First-principles data

## CoGeLa2 (space group P21/m)
r2SCAN meta-GGA results
largest sphere-integrated spin magnetic moment: 1.59 Bohr magnetons